formula, symmetry, case, functional, result
InGa2N3, I-4m2, +1.5% uniaxial strain along [001], GFN1-xTB (tight binding), E_strain 0.798 meV/atom; longitudinal stress in uniaxial tension (+) or compression (−) 1.184 GPa
calcium ferrite-type strontium indate, -, "+2.4% uniaxial strain along [001], other dimensions held", PET-MAD-S 1.6+D3(BJ) (machine-learned potential), E_strain 5.604 meV/atom; longitudinal stress in uniaxial tension (+) or compression (−) 5.569 GPa
ScGaAl2N4, P3m1, +1% uniaxial strain along [0001], r2SCAN, E_strain 0.971 meV/atom; longitudinal stress in uniaxial tension (+) or compression (−) 2.709 GPa
LiO, P42/mnm, "+1.6% uniaxial strain along [100], other dimensions held", r2SCAN, E_strain 0.394 meV/atom; longitudinal stress in uniaxial tension (+) or compression (−) 0.837 GPa
Mo2Ag2Cu, I4mm, +0.8% uniaxial strain along [001], MACE-MPA-0 (machine-learned potential), E_strain 0.349 meV/atom; longitudinal stress in uniaxial tension (+) or compression (−) 0.890 GPa
Ga2PAs, P3m1, -0.5% biaxial strain in the (0001) plane, SevenNet-0 (machine-learned potential), "E_strain 0.415 meV/atom; average in-plane normal stress (+ tensile, − compressive) -0.603 GPa"
B3N2As, I-4m2, -1.2% uniaxial strain along [001], GFN1-xTB (tight binding), E_strain 1.598 meV/atom; longitudinal stress in uniaxial tension (+) or compression (−) -5.157 GPa
KTO, Pm-3m, +2.4% shear strain between [110] and [001], PBEsol, E_strain 2.268 meV/atom; τ 2.393 GPa
W2SnS3Se3, Cm, -0.8% biaxial strain in the (001) plane, r2SCAN+D3(BJ), "E_strain 1.726 meV/atom; average in-plane normal stress (+ tensile, − compressive) -1.664 GPa"
zinc sulphide, P3m1, -1% biaxial strain in the (10-10) plane, Stillinger-Weber (force field), "E_strain 1.288 meV/atom; average in-plane normal stress (+ tensile, − compressive) -1.099 GPa"
Cu2GeSSe2, Cmc21, -1.2% biaxial strain in the (010) plane, MACE-MPA-0 (machine-learned potential), "E_strain 1.884 meV/atom; average in-plane normal stress (+ tensile, − compressive) -1.196 GPa"
Y6In2GaP3, C2/m, -0.5% biaxial strain in the (010) plane, PET-OMat-S (machine-learned potential), "E_strain 0.467 meV/atom; average in-plane normal stress (+ tensile, − compressive) -0.575 GPa"
Cd3HgSTe3, P3m1, -1% uniaxial strain along [11-20], LDA, E_strain 0.344 meV/atom; longitudinal stress in uniaxial tension (+) or compression (−) -0.370 GPa
scheelite-type YVO4, I41/a, -1% biaxial strain in the (100) plane, r2SCAN, "E_strain 1.686 meV/atom; average in-plane normal stress (+ tensile, − compressive) -2.296 GPa"
Sr3Ti2SnO9, P-3m1, "-3.6% uniaxial strain along [11-20], other dimensions held", r2SCAN, E_strain 17.72 meV/atom; longitudinal stress in uniaxial tension (+) or compression (−) -13.19 GPa
Ir3Ga2Al, P4/mmm, "+1.5% biaxial strain in the (001) plane, other dimensions held", r2SCAN, "E_strain 10.39 meV/atom; average in-plane normal stress (+ tensile, − compressive) 7.607 GPa"
dihafnium sulfide, P63/mmc, +1.2% uniaxial strain along [11-20], HSE06, E_strain 1.627 meV/atom; longitudinal stress in uniaxial tension (+) or compression (−) 2.191 GPa
Mg2Zn3S4Te, R3m, -1.5% biaxial strain in the (0001) plane, SevenNet-0 (machine-learned potential), "E_strain 3.482 meV/atom; average in-plane normal stress (+ tensile, − compressive) -1.630 GPa"
LuMgNO, P4/mmm, +1% biaxial strain in the (110) plane, rev-vdW-DF2, "E_strain 2.809 meV/atom; average in-plane normal stress (+ tensile, − compressive) 3.580 GPa"
HfTi3Si2C6, P3m1, -1.5% biaxial strain in the (0001) plane, r2SCAN, "E_strain 6.265 meV/atom; average in-plane normal stress (+ tensile, − compressive) -5.420 GPa"
SrNi2Si2, I4/mmm, "-3.6% biaxial strain in the (001) plane, other dimensions held", MACE-MPA-0 (machine-learned potential), "E_strain 26.86 meV/atom; average in-plane normal stress (+ tensile, − compressive) -7.747 GPa"
GeSi7, Pmm2, +3% uniaxial strain along [001], PBEsol, E_strain 6.788 meV/atom; longitudinal stress in uniaxial tension (+) or compression (−) 3.654 GPa
Sr4Sc4In3Ga, I4mm, -2% uniaxial strain along [110], HISS, E_strain 2.986 meV/atom; longitudinal stress in uniaxial tension (+) or compression (−) -1.476 GPa
BaYSe2F, P4/mmm, -2% biaxial strain in the (001) plane, r2SCAN, "E_strain 10.87 meV/atom; average in-plane normal stress (+ tensile, − compressive) -3.349 GPa"
Cu7Si, Fm-3m, -0.5% uniaxial strain along [110], PET-OMAD-S (machine-learned potential), E_strain 0.127 meV/atom; longitudinal stress in uniaxial tension (+) or compression (−) -0.708 GPa
Ba2ZnF6, P-3m1, +0.75% uniaxial strain along [0001], LDA, E_strain 0.262 meV/atom; longitudinal stress in uniaxial tension (+) or compression (−) 0.821 GPa
AlBP2, P3m1, +1.5% uniaxial strain along [1-100], r2SCAN, E_strain 2.061 meV/atom; longitudinal stress in uniaxial tension (+) or compression (−) 2.781 GPa
enargite-type copper thiophosphate, -, -1.6% biaxial strain in the (001) plane, PBEsol, "E_strain 4.851 meV/atom; average in-plane normal stress (+ tensile, − compressive) -2.932 GPa"
PbSnSSe, P2/m, -1.5% uniaxial strain along [100], HSE06, E_strain 1.776 meV/atom; longitudinal stress in uniaxial tension (+) or compression (−) -0.851 GPa
BaMgAl, I4/mmm, +1% uniaxial strain along [110], PET-OMAD-S (machine-learned potential), E_strain 0.372 meV/atom; longitudinal stress in uniaxial tension (+) or compression (−) 0.387 GPa
yttrium nickel borocarbide, I4/mmm, "+2.4% biaxial strain in the (100) plane, other dimensions held", CHGNet 0.3.0 (machine-learned potential), "E_strain 10.90 meV/atom; average in-plane normal stress (+ tensile, − compressive) 6.907 GPa"
CdSiBi2, I-42d, -2% uniaxial strain along [100], PET-OMat-S (machine-learned potential), E_strain 0.954 meV/atom; longitudinal stress in uniaxial tension (+) or compression (−) -0.452 GPa